Calculated properties

formula, case, theory, remark, result
unsupported (001) nanosheet comprising 4 cationic layers of orthorhombic Pca21-ZrO2, "P along [001], double-sided H2O adsorption (2 per face) with 1 H⁺ removed at P+ and re-adsorbed at P−, all per 27 Å² cell", r2SCAN on r2SCAN+rVV10 geometries, "not checked against measurements; rough, as the bare film leaves this phase", "total adsorption energy E_ads of H2O per cell, referenced to the clean film (negative = exothermic) -5.598 eV"
a free-standing (011) film of 5 cation layers cut from polar orthorhombic (Pmn21) HfO2, "indexed on a 3.4 × 5.1 × 3.8 Å cell, 1×2 cell, with 1 × (O²⁻ added on the positive face and O²⁻ taken off on the negative face) per 87 Å² cell", r2SCAN+rVV10, "not checked against measurements; includes the effect of the field from its faces' net charge; it may have no barrier to the lower form; rough, as the bare film leaves this phase; only metastable", ΔE per added surface charge pair vs. the bare slab (ΔE < 0 is favorable) 3.893 eV